Q: What does r2SCAN ΔSCF on r2SCAN+rVV10 geometries give for a C atom (in C3H7AlO; bonded to H, O and 2 C) of the adsorbed product of the step O-H* + O-AlMe(OiPr)* → (O)2Al(OiPr)* + CH4 (earlier: AlMe2(OiPr) monomer binds at O-H and loses Me as CH4) on amorphous InGaZnO₄ with 6.9 OH groups/nm² (surface concentration Γ = 0.86 nm⁻²) (remark: not checked against measurements; one small patch, and a learned potential made the glass; the surface is metastable, as it has a lower form; the product may have lower forms)?
A: The ΔBE(C 1s) vs. C bonded to H, O and 2 C in AlMe2(OiPr)(g) is -0.47 eV, the initial-state part of the C 1s shift (relative to C bonded to H, O and 2 C in gaseous AlMe2(OiPr)) is 0.49 eV and the final-state effect on the C 1s binding-energy shift with respect to C bonded to H, O and 2 C in gaseous dimethylaluminum isopropoxide is -0.96 eV.

Task: estimate the r2SCAN result for the 11 non-hydroxyl O atoms (those within 4 Å of the defect) at interstitial H (charge -1; as a hydroxyl; nearest metals Ga at 2.3 Å, Zn at 2.5 Å, In at 2.6 Å, In at 2.8 Å and Zn at 2.8 Å) in amorphous In-Ga-Zn oxide (In:Ga:Zn = 3:1:2) (remark: not checked against measurements; a learned potential made the glass; it may ionize in a larger cell; metals trap two of the electrons, and in HSE06 such forms are almost never as stable as charge +1; without the cell's charged background, about 0.2 eV higher per unit of positive charge).
Answer: average O 1s XPS binding-energy shift (initial-state approximation, referenced to the same atoms without the defect) 0.04 eV

Q: What does LAK on r2SCAN geometries give for a Zn atom (bonded to 4 O; 2.86 Å from the defect) at an O vacancy with one H 4.2 Å away (charge -1; as H on metal; the missing O was bonded to 4 Zn; the metals nearest to the vacant site are Zn at 1.5 Å, Zn at 1.7 Å, In at 2.1 Å, Zn at 2.7 Å and Zn at 3.3 Å) in non-crystalline In–Ga–Zn oxide with [In]:[Ga]:[Zn] = 1:1:4 (remark: such values missed their lab check; a learned potential made the glass; it may ionize in a larger cell; metals trap two of the electrons, and in HSE06 such forms are almost never as stable as charge +1; the sign means little, as η is near 1)?
A: The C_Q (e²qQ/h) of ⁶⁷Zn is 24.3 MHz.

Task: estimate the r2SCAN+rVV10 result for the reaction As-As + H2 → As-H + H-As of one molecule with one As-As bond in amorphous phase of As₂Se₃ (at one 2.54 Å bond picked as typical, with the attacked As bonded to 2 Se and 1 As, and the leaving As to 2 Se and 1 As at angles of 86° and 96° to the bond, at the transition state) (remark: a learned potential made the glass).
Answer: imaginary-mode wavenumber with the rest of the host held rigid 443 cm^-1, r(As_attacked···As_leaving) 3.03 Å, distance from the molecule-derived attacking H to the attacked As site 1.99 Å, r(attacking H···transferred H) 0.92 Å and distance between the leaving-group arsenic and the transferring hydrogen 1.83 Å

Q: What does HISS give for a Si vacancy near the interface of Al2O3 on Si(001) (8.6 Å into the Si from interface 1, the upper (001) face of Si against Al2O3, at a site bonded to 4 Si) (remark: one site in one model; one charge is only metastable; the defect moves or rebonds away from this site; the same calculation in HSE06 missed its lab check)?
A: The -1/-2 trap level above the silicon valence band edge is 1.44 eV.

Q: What does LC-ωPBE-D3(BJ)/SMD//B3LYP-D4 give for the combined attack of HF and H₃O⁺ on a TiF₃-OTi(OH)₃ cluster representing TiO₂ with Ti–O bond rupture in aqueous medium (3 more waters included explicitly, 1 mol dm⁻³ etchant with its components already associated, metal first takes up the new ligand) (remark: this method missed its lab check; the change with temperature is unreliable; the metal has fewer neighbors than in many solids, so may react far more easily than its film; the metal may hold too few waters; ωB97M-V's barriers on metals are below measured ones; forms with a further bridge, which can be much lower, were left out)?
A: The log10 of the per-bond transition state theory rate in s⁻¹ at 80 °C with 1 M preformed etchant complex is 6.5.

Task: estimate the r2SCAN molecular dynamics result for one impact of a neutral 5 eV H atom on GaN(0001), with three Cl for every four top Ga atoms (incident along the normal, aimed at a point 0.1 Å from the highest Ga atom, on a line that passes 1.78 Å from Cl 1.8 Å above the top and 1.85 Å from Cl 1.8 Å above the top, slab at 0 K, depths below the host's highest atom, negative above it) (remark: one trajectory, not a mean).
Answer: instantaneous penetration depth of the projectile at 0.3 fs -4.16 Å, instantaneous penetration depth of the projectile at 2.3 fs -3.53 Å, instantaneous penetration depth of the projectile at 4.4 fs -2.90 Å, instantaneous penetration depth of the projectile at 6.5 fs -2.28 Å, instantaneous penetration depth of the projectile at 8.7 fs -1.65 Å and instantaneous penetration depth of the projectile at 11.4 fs -1.04 Å

Q: What does r2SCAN give for an O atom (bonded to 3 In and 1 Ga; 3.70 Å from the defect) at interstitial H (charge +1; as a hydroxyl; nearest metals In at 2.4 Å, In at 2.6 Å, In at 2.7 Å, Ga at 2.8 Å and Ga at 2.8 Å) in non-crystalline In–Ga–Zn oxide with [In]:[Ga]:[Zn] = 4:1:1 (remark: not checked against measurements; a learned potential made the glass; includes a lasting rearrangement of the glass; without the cell's charged background, about 0.2 eV higher per unit of positive charge; with the core hole its sign may differ)?
A: The initial-state O 1s core-level binding energy shift relative to the O average in the defect-free film is 0.06 eV and the initial-state O 1s core-level binding energy shift relative to the same atom in the defect-free structure is -0.19 eV.

Q: What does HSE06 give for a Si dangling bond (backed by three C) with added NH2 near the interface of Al2O3 on 4H-SiC(0001) (0.9 Å deep in 4H-SiC, interface 1, Si-face (0001) 4H-SiC/Al₂O₃) (remark: one site in one model; shallow levels aren't counted; a lower structure may be missing; the passivant also bonds to other atoms; its depth differs with its charge)?
A: The energetically favored charge state across the whole 4H-SiC bandgap is 0.00 e.

Q: What does HSE06 give for a Se substitutional on O in α-Al₂O₃ (R3̄c) (charge +1, spin 1/2, about C2 symmetry, nucleus: Al with 5 O at 1.76 to 2.12 Å and 1 Se at 2.33 Å, 2.33 Å from the atom with the most spin, mean of 2 alike) (remark: this charge is never the stable one; the isotropic part lacks core polarization)?
A: The principal ²⁷Al hyperfine coupling of smallest magnitude is 5.97 MHz, the intermediate-magnitude principal component of A(²⁷Al) is 6.34 MHz and the principal ²⁷Al hyperfine coupling of largest magnitude is 16.6 MHz.

Task: estimate the HSE06 result for the complex formed by a Ca substitutional on Zr and a Ta substitutional on Zr in monoclinic ZrO₂ (charge 0, spin 1/2, about C1 symmetry, nucleus: Zr with 7 O at 2.04 to 2.27 Å, 2.13 Å from the atom with the most spin) (remark: this charge is never the stable one; the isotropic part lacks core polarization).
Answer: axial hyperfine parameter b of ⁹¹Zr (defined by A∥ = a + 2b) 0.59 MHz

Q: What does r2SCAN give for a C substitutional on O in wurtzite ZnO (total spin moment of 1 μB in the +3 charge state and 0 μB in the +2 charge state, with a metastable structure in the +3 charge state) (remark: one charge is never the lowest (negative U); such values missed their lab check)?
A: The reorganization energy in charge state +3, from the optimized geometry of charge state +2 is 0.77 eV, the mean number of phonons emitted (Huang–Rhys factor) on relaxing in charge state +3 from the charge +2 geometry is 54, the effective phonon energy ħΩ in charge state +3, along the +3/+2 configuration coordinate is 11 meV, the reorganization energy in charge state +2, from the optimized geometry of charge state +3 is 0.84 eV, the mean number of phonons emitted (Huang–Rhys factor) on relaxing in charge state +2 from the charge +3 geometry is 46 and the effective phonon energy ħΩ in charge state +2, along the +3/+2 configuration coordinate is 14 meV.

Task: estimate the r2SCAN molecular dynamics result for the recoil ejection of SiCl from the surface of Cl/Si₀.₅Ge₀.₅(100)-(2×1) at a coverage of 1 Cl per dimer atom (outward normal recoil direction for the entire SiCl unit, held by 2 Si-Si and 1 Si-Ge bonds to the surface, Si 2.10 Å below the uppermost atom, 1.22 nm² slab at 0 K) (remark: not checked against measurements).
Answer: outward E_kin of SiCl after escape (estimate for 8.721 eV recoil) 0.25 eV

Task: estimate the rev-vdW-DF2 result for the band of the bend of OH bonded to two Hf (the highest in wavenumber of 3 such; one mode per cell) at the reacting site after the step O-H* + O-MoO2Cl* → (O)2MoO2* + HCl (earlier: MoO2Cl2 binds at O-H and loses Cl as HCl) on hydroxylated monoclinic HfO₂(001) (bridging OH density 7.6 nm⁻²) (supercell cross-section 1.1 nm²) (remark: such values missed their lab check in r2SCAN+rVV10; the product may have lower forms).
Answer: harmonic frequency 1228 cm^-1

Q: What does r2SCAN+rVV10//rev-vdW-DF2 give for the elementary step CC(O)CHC(CF₂)O* → CCCHC(CF₂)O* + O* on the Al/Cu-terminated θ-CuAl₂(101) surface (remark: the same calculation in rev-vdW-DF2 missed its lab check)?
A: The activation energy (E_a) relative to the adsorbed reactant state is 1.10 eV.

Task: estimate the ωB97M-V/SMD//B3LYP-D4 result for the aqueous oxidation of the Si-Si bond of Si(SiH3)F2-SiH3 (a cluster model of silicon) by H2O2 (2 further explicit waters, etchant at 1 mol/L, multistep oxidation) (remark: this method missed its lab check).
Answer: activation free energy at 25 °C (largest rise from the reactants or any earlier minimum) 69.5 kJ/mol, log10 of the pseudo-first-order Eyring rate constant per bond in s⁻¹ at 25 °C and 1 mol/L etchant 0.6 and Eyring log(k_2/M⁻¹ s⁻¹) per bond at 25 °C and infinite dilution 0.6